DFT results

compound & case & functional & remark & result \\
\hline
monoclinic ZrO₂, space group P21/c, with Sn substituted on 12.5% of the cation sublattice & relaxed lattice parameters and positions (zero stress), one Zr₂₈Sn₄O₆₄ SQS, no configurational averaging & r2SCAN+rVV10 & - & average Bader charge per Sn atom 2.60 e; average Bader charge per Zr atom 2.68 e; average Bader charge per O atom -1.34 e \\
non-polar Pbcn phase of HfO₂ with 6.25% of the cations replaced by Sn & relaxed lattice parameters and positions (zero stress), one Hf₃₀Sn₂O₆₄ SQS, no configurational averaging & r2SCAN+rVV10 & - & average Bader charge per Sn atom 2.62 e; average Bader charge per Hf atom 2.74 e; average Bader charge per O atom -1.37 e \\
tetragonal P42/nmc phase of Hf₀.₅Zr₀.₅O₂ with Sn on 6.25% of the cation sublattice and charge-uncompensated vacancies on 1.56% of the O sublattice & relaxed lattice parameters and positions (zero stress), one Hf₁₅Zr₁₅Sn₂O₆₃ SQS, no configurational averaging & r2SCAN+rVV10 & - & average Bader charge per Sn atom 2.02 e; average Bader charge per Hf atom 2.73 e; average Bader charge per Zr atom 2.69 e; average Bader charge per O atom -1.36 e \\
antipolar orthorhombic (Pbca) HfO2 with Sn on 3.12% of the cation sites & stress-free, one quasi-random Hf31SnO64 cell & r2SCAN+rVV10 & - & average Bader charge per Sn atom 2.61 e; average Bader charge per Hf atom 2.73 e; average Bader charge per O atom -1.36 e \\
monoclinic ZrO₂, space group P21/c, with Sn substituted on 25% of the cation sublattice & relaxed lattice parameters and positions (zero stress), one Zr₂₄Sn₈O₆₄ SQS, no configurational averaging & r2SCAN+rVV10 & - & average Bader charge per Sn atom 2.60 e; average Bader charge per Zr atom 2.69 e; average Bader charge per O atom -1.33 e \\
Sn-substituted HfO₂ with the tetragonal P42/nmc structure and an Sn cation fraction of 6.25% & epitaxially strained to the (111) plane of the polar phase at -2% biaxial strain, in its own lowest-energy orientation, single Hf₃₀Sn₂O₆₄ SQS & r2SCAN+rVV10 & the tetragonal cell is distorted, and is tetragonal only on average & average Bader charge per Sn atom 2.58 e; average Bader charge per Hf atom 2.73 e; average Bader charge per O atom -1.36 e \\
monoclinic (P21/c) ZrO2 with Sn on 3.12% of the cation sites and uncompensated vacancies on 1.56% of the O sites & stress-free, one quasi-random Zr31SnO63 cell & r2SCAN+rVV10 & - & average Bader charge per Sn atom 1.49 e; average Bader charge per Zr atom 2.68 e; average Bader charge per O atom -1.34 e \\
Sn-doped polar orthorhombic HfO₂ (Pca2₁) with Sn on 12.5% of cation sites & relaxed lattice parameters and positions (zero stress), one Hf₂₈Sn₄O₆₄ SQS, no configurational averaging & r2SCAN+rVV10 & - & average Bader charge per Sn atom 2.60 e; average Bader charge per Hf atom 2.73 e; average Bader charge per O atom -1.36 e \\
monoclinic (P21/c) Hf0.5Zr0.5O2 with Sn on 12.5% of the cation sites & stress-free, one quasi-random Hf14Zr14Sn4O64 cell & r2SCAN+rVV10 & - & average Bader charge per Sn atom 2.61 e; average Bader charge per Hf atom 2.72 e; average Bader charge per Zr atom 2.69 e; average Bader charge per O atom -1.35 e \\